First-principles data

According to PBEsol, UFeS3 (Cmcm) (+2.4% uniaxial strain along [001]) has a density of electronic states g(E) within roughly 0.2 eV on either side of the Fermi level of 1.401 states/eV per atom, a spin polarization around the Fermi energy of 88.90 %, a maximum local spin moment of 1.659 μB, an E(ε) − E(0) of 3.519 meV atom⁻¹ and an applied uniaxial stress (σ > 0 for tension) of 2.753 GPa.